Calculations on monoclinic In2AuBa8 in C2/m with r2SCAN yield an E_form of -0.39 eV per atom.
With BEEF-vdW, we obtain for orthorhombic CSi3 in Pmmn an E_form of 0.14 eV per atom.
Calculations on an ultrathin sheet of monoclinic CuAgS6 in C2/m (1 layer) with HSE06+D3(BJ) (remark: doubtful: it includes the strain energy of another functional's geometry) yield an E_form of 0.03 eV per atom.
With r2SCAN+D3(BJ), we obtain for monoclinic GaAgP2Se4S2 in C2 an E_form of -0.34 eV per atom.
Calculations on tetragonal PdRb2Br4Cl2 in I4/mmm with r2SCAN+rVV10 yield an E_form of -1.40 eV per atom.
With PET-OMAD-S (machine-learned potential), we obtain for orthorhombic InGa2B3AsSb5 in Pmm2 an E_form of 0.27 eV per atom.
Calculations on monoclinic Ag2SiSe3 in P2_1/c with r2SCAN yield an E_form of -0.34 eV per atom.
With BEEF-vdW, we obtain for orthorhombic AlMoV2 in Ama2 an E_form of -0.20 eV per atom.
Calculations on an ultrathin sheet of monoclinic MoV2S6 in C2/m (1 layer) with r2SCAN (remark: doubtful: it includes the strain energy of another functional's geometry) yield an E_form of -0.91 eV per atom.
Calculations on orthorhombic BiAg4In2Sb in Amm2 with r2SCAN yield an E_form of 0.07 eV per atom.
Calculations on orthorhombic Zn3LiIr2Mg2 in C222 with PBEsol yield an E_form of -0.26 eV per atom.
With r2SCAN, we obtain for hexagonal GaNiHf in P-62m an E_form of -0.68 eV per atom.
Calculations on monoclinic TiAl2PbO6 in C2/c with PBEsol yield an E_form of -2.64 eV per atom.
Calculations on tetragonal Cs2GeI4 in I4/mmm with r2SCAN+SOC (remark: doubtful: it includes the strain energy of another functional's geometry) yield an E_form of -1.30 eV per atom.
Calculations on rhombohedral Sn2In4Ag3Au3Pd3 in R3 with PET-OMat-S (machine-learned potential) yield an E_form of -0.22 eV per atom.
Calculations on trigonal GaSiO3 in P-31m with r2SCAN yield an E_form of -2.49 eV per atom.
Calculations on cubic InAgAuY in F-43m with r2SCAN yield an E_form of -0.61 eV per atom.
With PBEsol, we obtain for Ti2Se3 in R-3c an E_form of -1.17 eV per atom.
With r2SCAN, we obtain for orthorhombic FeNbP in Pnma an E_form of -0.79 eV per atom.
Calculations on monoclinic Cd8S6TeSe in Pm with TM (remark: doubtful: it includes the strain energy of another functional's geometry) yield an E_form of -0.54 eV per atom.
Calculations on hexagonal PtTe in P6_3/mmc with PET-OMat-S (machine-learned potential) yield an E_form of -0.22 eV per atom.
Calculations on cubic ZnAg2Mg in Fm-3m with vdW-DF3-opt2 (remark: doubtful: it includes the strain energy of another functional's geometry) yield an E_form of -0.16 eV per atom.
Calculations on monoclinic LiCsTeBr4Cl2 in C2 with HSE06 yield an E_form of -1.14 eV per atom.
With PET-OMat-S (machine-learned potential), we obtain for tetragonal Ni2Ru4Lu3Y3 in I4/mmm an E_form of -0.40 eV per atom.